First-principles data

r2SCAN0 gives SrCa3Ge2S8 (C2) (remark: doubtful: it includes the strain energy of another functional's geometry) an energy of mixing from Ca2GeS4 and Sr2GeS4 in the Fddd structure of 2.622 meV/atom.